{"formula": "hydroxylated monoclinic HfO2(-111) surface (2.3 terminal OH/nm², 2.3 bridging OH/nm²)", "case": "Cl atom (bonded to Si, and to Hf of the surface; Cl-Si 2.14 Å, Cl-surface Hf 2.96 Å) of intact adsorbed SiMeCl3, coverage 0.76 per nm²", "xc": "PBEsol ΔSCF on r2SCAN+rVV10 geometries", "remark": "not checked against measurements; at best metastable, as a reacted form is lower", "core-level Cl 2p3/2 binding-energy shift (relative to Cl bonded to Si in gaseous SiMeCl3) [eV]": -1.38}
{"formula": "hydroxyl-covered monoclinic ZrO2(-111) with a bridging OH density of 4.5 × 10¹⁴ cm⁻²", "case": "Cl atom (bonded to Ti, and to Zr of the surface; one of 2 alike) of intact adsorbed TiCl4, coverage 0.75 per nm²", "xc": "r2SCAN ΔSCF on r2SCAN+rVV10 geometries", "remark": "not checked against measurements; a bond of the surface opens", "Cl 2p3/2 binding energy shift relative to Cl bonded to Ti in gas-phase TiCl4 [eV]": -2.69, "ΔBE_initial(Cl 2p3/2) vs. Cl bonded to Ti in TiCl4(g) [eV]": -1.45, "final-state contribution to the Cl 2p3/2 core-level shift relative to Cl bonded to Ti in gas-phase TiCl4 [eV]": -1.24}
{"formula": "non-crystalline SiO2 carrying 4.1 OH per nm² of surface", "case": "Cl atom (in Cl3Nb; bonded to Nb; accepting an H bond from O; Cl-Nb 2.34 Å; one of 2 alike) of the adsorbed product of the step O-H* + O-NbCl4* → (O)2NbCl3* + HCl (earlier: NbCl5 binds at O-H and loses Cl as HCl), coverage 0.69 per nm²", "xc": "HSE06 ΔSCF on r2SCAN+rVV10 geometries", "remark": "not checked against measurements; one small patch, and a learned potential made the glass; the surface is metastable, as it has a lower form; the product may have lower forms", "Cl 2p3/2 core-level shift vs. the mean of the 5 Cl atoms bonded to Nb in gas-phase NbCl5 [eV]": -0.50}
{"formula": "fluorinated wurtzite ZnO(10-10), with 11.9 F per nm²", "case": "Cl atom (bonded to 2 Zn of the surface) of reacted TaCl5 (split into Cl4Ta (on F, O and Zn) and Cl (on Zn)), coverage 0.75 per nm²", "xc": "HSE06 ΔSCF on r2SCAN+rVV10 geometries", "remark": "not checked against measurements; the surface is metastable, as it has a lower form; other products may be lower", "Cl 2p3/2 core-level shift vs. the mean of the 5 Cl atoms bonded to Ta in gas-phase TaCl5 [eV]": -0.41}